Calculated properties

crystal, space group, case, method, remark, result, experimental value
monoclinic WReS2Se2, "Cm, #8", "two-dimensional (2D) nanosheet, 2 layers", DFT-LDA, -, computed E_gap 0.00 eV, -
orthorhombic AlOCl, "Pca21, #29", "two-dimensional (2D) nanosheet, 2 layers", DFT-LDA, -, EA 4.07 eV, -
(110) tetragonal FeNi2 surface, "I4/mmm, #139", 8.7 Å film, PET-OMat-S (machine-learned potential), -, surface energy γ 2.44 J/m^2, -
tetragonal CoPtNiAl3, "P4/mmm, #123", "silver-for-platinum substitution (Ag_Pt), 1 in 8", r²SCAN, -, "cell parameter a 2.840 Å; c 18.63 Å; doped-site bond distance d_avg, averaged over the 14 nearest neighbours 2.820 Å; relative change in volume per atom 0.475 %", -
WC-type WN, -, "ruthenium-for-tungsten substitution (Ru_W), 1 in 18", GGA-PBEsol, -, substitutional energy 0.19 eV, -
(010) monoclinic SrAgCrTe3 surface, "P21/m, #11", 8.4 Å film, HSE, -, maximum site-projected spin moment 3.568 μB, -
rhombohedral ScCuOS, "R-3m, #166", -, HSE, -, enthalpy of formation -2.10 eV per atom, -
(101) tetragonal TiBi2 surface, "I4/mcm, #140", 11.2 Å film, HSE, doubtful: it includes the strain energy of another functional's geometry, surface energy γ 0.73 J/m^2, -
(100) monoclinic PdGeBi surface, "C2/m, #12", 13.1 Å film, r²SCAN, -, avg. NN distance r_NN 2.614 Å; vertical distance between the film's topmost and bottommost nuclei 10.69 Å; shortest interatomic contact 2.503 Å, -
Cd2Zn2S3Se, Amm2, "In substituting for Zn, 1 in 8", HSE, -, computed maximum gap around the Fermi energy 1.712 eV; computed HOMO-LUMO gap 0.000 eV, -
orthorhombic Cd2SSe, "Pmm2, #25", "neutral cadmium-site vacancy (V_Cd) (next to 4 Se), 24-atom cell, from the pure elements", GGA-PBEsol, -, E_f 3.31 eV, -
hexagonal Zr6FeAl2, "P-62m, #189", "neutral aluminum-on-zirconium antisite defect (Al_Zr) (14-fold site), 27-atom cell", TASK, -, DOS within ~0.4 eV of E_F 0.831 states/eV per atom, -
cubic CaYAuSn, "F-43m, #216", -, HSE, doubtful: it includes the strain energy of another functional's geometry, enthalpy of formation -0.78 eV per atom, -
tetragonal CoAgCu4, "P4mm, #99", -, PBEsol+DMFT, -, computed E_gap 0.00 eV, -
tetragonal In4PAs2Sb, "I-4, #82", "neutral arsenic interstitial (As_i), 32-atom cell", HSE, "doubtful: the moment doesn't fit the electron count, so bands are partly filled on this k-mesh", computed HOMO-LUMO gap 0.000 eV; net spin magnetic moment per cell 0.750 μB; maximum site-projected spin moment 0.247 μB, -
(0001) hexagonal Mn surface, "P63/mmc, #194", 4.0 Å film, DFT-LDA, -, WF 5.23 eV, Mn (I-43m): work function 3.83 eV (average of many determinations)
orthorhombic LaFeAl4, "Pmma, #51", "zinc-for-aluminum substitution (Zn_Al) (next to 6 Al, 2 Fe and 4 La), 1 in 16", GGA-PBEsol, -, substitutional energy 0.57 eV, -
tetragonal Y8Ge5Sn, "I-4, #82", "aluminum-for-germanium substitution (Al_Ge) (site 1 of 2), 10% Al", r²SCAN, -, "cell parameter a 8.975 Å; c 8.900 Å; doped-site bond distance d_avg, averaged over the 8 nearest neighbours 3.122 Å; relative change in volume per atom 0.737 %", -
Ca2Ir5B4, Fmmm, "Cu substituting for Ir (site 3 of 3), 1 in 15", r²SCAN, -, substitutional energy 1.64 eV, -
Ca2Cu2Si, C2/c, -, PET-OMat-S (machine-learned potential), -, bulk modulus B 56 GPa, -
monoclinic MgSn2O3, "C2/m, #12", -, HSE, -, computed E_gap 2.37 eV, -
(100) orthorhombic Ta3NbN4 surface, "Imm2, #44", 7.3 Å film, GGA-PBEsol, -, DOS within ~0.2 eV of E_F 0.517 states/eV per atom, -
cation-ordered rock-salt Li3NbO4, -, -, r2SCAN+D3(BJ), -, enthalpy of formation -2.67 eV per atom, -
monoclinic Zn2Si2As3Sb, "C2, #5", "germanium-for-antimony substitution (Ge_Sb), 1 in 4", HSE, doubtful: it includes the strain energy of another functional's geometry, substitutional energy 1.05 eV, -